With PBEsol on rescaled r2SCAN geometries, we obtain for a freestanding 0.67-nm-thick (110)-oriented thin film of rhodium metal (Fm$\bar{3}$m) (5 atomic layers, with 9.8 O atoms/nm² adsorbed in an ordered layer on the top face, 300 K, current along [001]) (remark: not checked against measurements; functionals differ widely on its moments) a ballistic conductance divided by width (G$_{b}$/W) of 8.89 G₀/nm, a ballistic conductance per unit cross-sectional area of 1.03 ×10¹⁵ S/m², a (G$_{bal}$/A)/(G$_{bal}$/A)_bulk of 0.431, a σ/σ$_{bulk}$ in the constant relaxation time approximation with τ = τ$_{bulk}$ of 0.135 and a ballistic conductance ratio G/G$_{clean}$ (same crystallographic direction) of 0.654.